Computed values

Compound	Symmetry	Case	Functional	Result
diamond-cubic germanium	Fd-3m	substitutional titanium	r2SCAN, against HSE06's band edges	acceptor CTL w.r.t. VBM 0.69 eV; min(E_T − E_V, E_C − E_T) for the deepest defect level 0.08 eV
Cd2ZnSe2S	Cmc21	-	HSE06+D3	cell volume per atom 24.6 Å³/atom